SCAN+rVV10 run on AuIn₂SnBi (P3m1), biaxial ε∥ = +1.5%, (0001) plane finished: density of states N(E) averaged over approximately EF ± 0.2 eV = 0.429 states/eV per atom, strain energy Es = 1.793 meV/atom, ⟨σ∥⟩ (tension positive) = 0.886 GPa
rMS-RPBEl run on AgNiS₂ (P6₃/mmc) finished: density of states N(E) averaged over approximately EF ± 0.2 eV = 0.656 states/eV per atom
r²SCAN-L run on HfMoCN (P3m1), on the lattice of NbMoCN finished: density of states N(E) averaged over approximately EF ± 0.2 eV = 0.342 states/eV per atom
r²SCAN run on calcium dioxide (Fm-3m) (remark: doubtful: a missing or small moment may come from starting with too little spin, or none) finished: density of states N(E) averaged over approximately EF ± 0.2 eV = 2.000 states/eV per atom, average band velocity magnitude at EF = 2.139 10⁵ m/s, total energy with respect to the I4/mmm structure = 789.7 meV/atom